Computed values

HfSn2S3Se3, neutral Sn_{Se} defect (next to 2 Hf and 1 Sn) in a sheet, supercell of 27 atoms by TM (remark: doubtful) -> IP 5.32 eV
nickel tungstate(010) [P2_1/c, no. 14], 7.0 Å thin film by vdW-DF-cx -> IP 6.52 eV